Simulation summary

| Compound | Symmetry | Functional | Result |
|---|---|---|---|
| Li4Hf2ZnIn5 | I4/mmm | hybrid DFT (HSE06) | theoretical band gap 0.00 eV |
| KRbAu2 | P4/mmm | PBE0 | volume per atom 34.5 Å³/atom |